DFT results

- Ru (P63/mmc), free-standing 0.64 nm thick (0001) film, 3 atomic layers, with 7.9 H atoms/nm² adsorbed in an ordered layer on the top face, 300 K, current along [1-100]: RPBE on rescaled r2SCAN geometries (remark: not checked against measurements) ballistic conductance normalised to width 12.4 G₀/nm, Sharvin conductance per unit cross section GSh/A 1.49 ×10¹⁵ S/m², ballistic conductance per unit area normalised by its bulk value 1.08, ratio of electrical conductivity to that of the bulk for a common constant relaxation time 0.837, ballistic conductance ratio G/G_clean (same crystallographic direction) 0.948
- Mo (Im-3m), free-standing 2.9 nm thick (110) film, 13 atomic layers, 300 K, current along [001]: RPBE on rescaled r2SCAN geometries (remark: not checked against measurements) ballistic conductance normalised to width 48.0 G₀/nm, Sharvin conductance per unit cross section GSh/A 1.27 ×10¹⁵ S/m², ballistic conductance per unit area normalised by its bulk value 1.02, ratio of electrical conductivity to that of the bulk for a common constant relaxation time 0.914
- PtSi (Pnma), free-standing 1.19 nm thick (001) film, 16 atomic layers, both faces Si-terminated and cut 0.66 Å above the next Pt layer, 300 K, current along [010]: RPBE on rescaled r2SCAN geometries (remark: not checked against measurements) ballistic conductance normalised to width 7.25 G₀/nm, Sharvin conductance per unit cross section GSh/A 0.467 ×10¹⁵ S/m², ballistic conductance per unit area normalised by its bulk value 1.10, ratio of electrical conductivity to that of the bulk for a common constant relaxation time 0.981
- Pd2Si (P-62m), free-standing 0.56 nm thick (10-10) film, 7 atomic layers, both faces Pd-terminated and cut 0.34 Å above the next Si layer, 300 K, current along [1-210]: PBEsol + non-self-consistent spin-orbit coupling on rescaled r2SCAN geometries (remark: not checked against measurements) ballistic conductance normalised to width 2.56 G₀/nm, Sharvin conductance per unit cross section GSh/A 0.356 ×10¹⁵ S/m², ballistic conductance per unit area normalised by its bulk value 1.02, ratio of electrical conductivity to that of the bulk for a common constant relaxation time 0.678
- Al (Fm-3m), free-standing 0.69 nm thick (111) film, 3 atomic layers, with 7.3 H atoms/nm² adsorbed in an ordered layer on the top face, 300 K, current along [1-21]: r2SCAN meta-GGA (remark: not checked against measurements; the adsorbed layer is unstable against desorbing as molecules) ballistic conductance normalised to width 7.83 G₀/nm, Sharvin conductance per unit cross section GSh/A 0.878 ×10¹⁵ S/m², ballistic conductance per unit area normalised by its bulk value 0.617, ratio of electrical conductivity to that of the bulk for a common constant relaxation time 0.392, ballistic conductance ratio G/G_clean (same crystallographic direction) 0.715
- CoAl (Pm-3m), free-standing 1.2 nm thick (110) film, 6 atomic layers, 300 K, current along [001]: DFT (PBEsol) (remark: not checked against measurements) ballistic conductance normalised to width 10.4 G₀/nm, Sharvin conductance per unit cross section GSh/A 0.670 ×10¹⁵ S/m², ballistic conductance per unit area normalised by its bulk value 1.38, ratio of electrical conductivity to that of the bulk for a common constant relaxation time 1.04
- Co (Fm-3m), free-standing 1.73 nm thick (100) film, 10 atomic layers, 300 K, current along [001]: RPBE on rescaled PBEsol geometries (remark: not checked against measurements) ballistic Landauer conductance per unit width at μ − EF = -0.2 eV 30.0 G₀/nm, ballistic Landauer conductance per unit width at μ − EF = -0.1 eV 31.4 G₀/nm, ballistic Landauer conductance per unit width at μ − EF = +0.1 eV 32.6 G₀/nm, ballistic Landauer conductance per unit width at μ − EF = +0.2 eV 31.7 G₀/nm
- NbAs (I41md), free-standing 1.18 nm thick (001) film, 8 atomic layers, unlike faces with the top one Nb-terminated, with 8.3 N atoms/nm² adsorbed in an ordered layer on the top face, 300 K, current along the more conductive in-plane <100> axis: r2SCAN meta-GGA (remark: not checked against measurements) ballistic Landauer conductance per unit width at μ − EF = -0.2 eV 7.31 G₀/nm, ballistic Landauer conductance per unit width at μ − EF = -0.1 eV 7.58 G₀/nm, ballistic Landauer conductance per unit width at μ − EF = +0.1 eV 4.88 G₀/nm, ballistic Landauer conductance per unit width at μ − EF = +0.2 eV 4.61 G₀/nm
- tetragonal WSi2 (I4/mmm, #139), freestanding 1.82 nm (110) film, thickness 8 ML, temperature 300 K, current direction [1-1-1]: PBEsol + non-self-consistent spin-orbit coupling on rescaled r2SCAN geometries (remark: not checked against measurements) ballistic conductance normalised to width 7.32 G₀/nm, Sharvin conductance per unit cross section GSh/A 0.312 ×10¹⁵ S/m², ballistic conductance per unit area normalised by its bulk value 1.91, ratio of electrical conductivity to that of the bulk for a common constant relaxation time 0.796
- hexagonal WC (P-6m2, #187), freestanding 0.71 nm (0001) film, 5 atomic layers, W-terminated on both sides, T = 300 K, transport along [1-100]: PBEsol + non-self-consistent spin-orbit coupling on rescaled r2SCAN geometries (remark: not checked against measurements) ballistic conductance normalised to width 6.14 G₀/nm, Sharvin conductance per unit cross section GSh/A 0.673 ×10¹⁵ S/m², ballistic conductance per unit area normalised by its bulk value 2.26, ratio of electrical conductivity to that of the bulk for a common constant relaxation time 2.12
- tetragonal TaAs (I41md, #109), freestanding 0.45 nm (112) film, 4-atomic-layer slab, asymmetrically terminated, topmost layer Ta, 300 K, J ∥ [11-1]: RPBE on rescaled r2SCAN geometries (remark: not checked against measurements) ballistic Landauer conductance per unit width at μ − EF = -0.2 eV 3.06 G₀/nm, ballistic Landauer conductance per unit width at μ − EF = -0.1 eV 1.13 G₀/nm, ballistic Landauer conductance per unit width at μ − EF = +0.1 eV 1.13 G₀/nm, ballistic Landauer conductance per unit width at μ − EF = +0.2 eV 2.27 G₀/nm
- NbP (I41md), free-standing 0.67 nm thick (100) film, 4 atomic layers, 300 K, current along [010]: RPBE on rescaled r2SCAN geometries (remark: not checked against measurements) ballistic Landauer conductance per unit width at μ − EF = -0.2 eV 3.96 G₀/nm, ballistic Landauer conductance per unit width at μ − EF = -0.1 eV 3.52 G₀/nm, ballistic Landauer conductance per unit width at μ − EF = +0.1 eV 4.46 G₀/nm, ballistic Landauer conductance per unit width at μ − EF = +0.2 eV 3.28 G₀/nm